Calculated properties

rocksalt AgCl, (001) face, 21.8-Å-thick slab; PW91; surface energy: 0.19 J/m2
HfZrSe2Te2 in Pm, free-standing 2D crystal, 1 ML; PBE+D3(BJ); formation energy per atom: -0.97 eV/atom
In2Al8P5Sb2As3 in Cm; r2SCAN; hole conductivity effective mass (directional harmonic mean): 0.346 m0; In2Al8P5Sb5–In2Al8P5As5 mixing energy (Cm endmembers as reference): 9.678 meV atom⁻¹
W, (001) film, about 14 Å thick; LDA; work function: 4.42 eV